Simulation summary

At the r2SCAN+rVV10 level, Fm-3m ZrO2(111) on Immm Sr2PdO3(001) shows a work of separation of 0.99 J/m2, a minimum distance across the interface d_min of 2.00 Å and an interface dipole potential of 2.30 eV.

At the r2SCAN with HSE06 band edges level, BiHf on amorphous ZrO2 (remark: a learned potential made the glass; doubtful) shows a hole barrier height of 4.254 eV.

At the r2SCAN+rVV10 level, a film of cubic Co2MnSi(111) on InSe(0001) (P63/mmc) shows a minimum distance across the interface d_min of 2.35 Å and an interface dipole potential of -1.14 eV.

At the r2SCAN with HSE06 band edges level, ZnS(110) contacted by Zr2Ni (remark: this method failed its lab check) shows an electron barrier height of 0.97 eV and a hole barrier height of 2.38 eV.